Task: estimate the r2SCAN+rVV10 result for triclinic CaTaVO6 in P1, no. 1.
Answer: formation enthalpy -3.0 eV/atom

Q: What does r2SCAN+rVV10 give for Tl2Mo2O7 in C2/c?
A: The formation enthalpy is -1.8 eV/atom.

Task: estimate the r2SCAN+rVV10 result for monoclinic Te7O12F4 in C2/c, no. 15.
Answer: formation enthalpy -1.4 eV/atom

Task: estimate the optB86b-vdW result for hexagonal SnNbS2 in P63/mmc, no. 194.
Answer: formation enthalpy -1.0 eV/atom